DFT results

According to DFT-r2SCAN, CsCl-type MgPd (space group Pm-3m) (+2% biaxial strain in the (001) plane) (remark: doubtful) has an average electron speed at the Fermi level of 7.778 10⁵ m/s and a strain energy of -4.380 meV/atom.
At the PET-OMAD-S (machine-learned potential) level, CsLaS$_{2}$ (space group R-3m, rhombohedral) shows a stiffness matrix element C44 of 19.93 GPa, a VRH Poisson's ratio of 0.304, a longitudinal sound velocity v$_{l}$ (polycrystalline) of 3.738 km s⁻¹, a S-wave velocity of the polycrystalline material of 1.984 km s⁻¹ and a Debye temperature from elastic constants of 209.2 K.
According to rSCAN, AlSb (space group F-43m) (+3% uniaxial strain along [110], other dimensions held) has a calculated band-gap energy of 1.28 eV. As measured, unstrained AlSb (zincblende, F-43m) has a band gap of 1.65 eV.
According to DFT-PBEsol, 3R-copper(I) gallium oxide (biaxial ε$_{∥}$ = +2.4%, (0001) plane) has a cell parameter a of 3.045 Å, a c-axis length of 16.97 Å, a calculated density of 6.043 g/cm^3, a mean nearest-neighbour distance of 1.885 Å, a shortest Ga nearest-neighbour distance of 2.016 Å and a longest Ga–X distance (X = first-shell neighbor) of 2.016 Å. When unstrained CuGaO2 (R-3m) is measured, the density is 6.034 g/cm³ (X-ray). When unstrained CuGaO2 (delafossite, R-3m) is measured, a = 2.977, c = 17.171 Å.